First-principles data

crystal & symmetry & theory & result \\
\hline
Li$_{3}$FeH$_{7}$ & Cm, No. 8 & r2SCAN meta-GGA & field gradient Vzz (Fe) -8.40 ×10²¹ V/m²; field gradient's asymmetry (Fe) 0.06 \\
Nb$_{3}$Cr$_{2}$Mn$_{7}$ & R$\bar{3}$m, No. 166 & r2SCAN meta-GGA & site moments (Cr) -2.58 μB \\